Computed values

Calculations on the (010) face of MgCd2ZnTe4 in Cm, monoclinic (slab thickness = 4.6 Å) with PBE0@PBE yield an ionization energy of 6.41 eV. Calculations on a sheet of Mn2SeTe in P4mm (1 layer) with rev-vdW-DF2 yield a density of states within about 0.2 eV of the Fermi level of 0.602 states/eV per atom, a spin polarisation near the Fermi level of 45.50 % and a largest spin moment on one atom of 1.529 μB.